First-principles data

Task: estimate the r²SCAN result for B-V2O5 (space group C2/c) (+4.5% shear deformation between [001] and [010]).
Answer: nearest-neighbor distance averaged over all atoms 1.688 Å, distance from oxygen to the closest atom in its first coordination shell 1.610 Å and distance from oxygen to the furthest atom in its first coordination sphere 1.800 Å